DFT results

When the TiMoN2(10-10) surface (P-3m1) (5.0 Å film) is calculated with DFT-PBE, the work function Φ is 4.30 eV.